Ni3Sn4 [No. 12] (Ni3Sn4-type structure, axes b < c < a, β = 105°, in shear on (001) along [010], other stresses relaxed) was studied in r2SCAN, where its bond length d of the most stretched Ni–Ni pair at a shear strain of 21% equals 3.867 Å.
nickel (Ni) [No. 225] ([100] tensile deformation with full transverse and shear relaxation) was studied in PBEsol (remark: past the first instability in PBEsol), where its d(Ni–Ni) (most elongated Ni–Ni bond, tensile strain ε = 15%) equals 2.597 Å, its d(Ni–Ni) (most elongated Ni–Ni bond, tensile strain ε = 17.5%) equals 2.625 Å, its d(Ni–Ni) (most elongated Ni–Ni bond, tensile strain ε = 20%) equals 2.654 Å, its d(Ni–Ni) (most elongated Ni–Ni bond, tensile strain ε = 22.5%) equals 2.685 Å, its d(Ni–Ni) (most elongated Ni–Ni bond, tensile strain ε = 25%) equals 2.716 Å and its d(Ni–Ni) (most elongated Ni–Ni bond, tensile strain ε = 27.5%) equals 2.748 Å.